Simulation summary

aqueous [Cu(C2H5O7P2)(OH)(H2O)2]²⁻, square pyramidal, doublet, ligand bound by 2 phosphoryl O, protonated at alcohol O and phosphoryl O; ligand, in any protonation state: 1-hydroxyethane-1,1-diphosphonate by B3LYP-D4/C-PCM with 12 explicit outer waters → avg. d(Cu–O_phosphoryl) 1.996 Å, mean Cu–O(hydroxo) distance 1.927 Å, average copper–water bond length 2.219 Å, number of H-bonds donated by the solute to the outer waters 6, number of H-bonds accepted from outer-shell waters 13
[Cu(H₂PO₄)(H₂O)₄]+ in aqueous media, square pyramidal, doublet, ligand bound by 1 phosphoryl O, protonated at phosphoryl O ×2; ligand, in any protonation state: phosphate by B3LYP-D4/C-PCM with 12 explicit outer waters → avg. d(Cu–O_phosphoryl) 1.955 Å, average copper–water bond length 2.074 Å, number of H-bonds donated by the solute to the outer waters 9, number of H-bonds accepted from outer-shell waters 6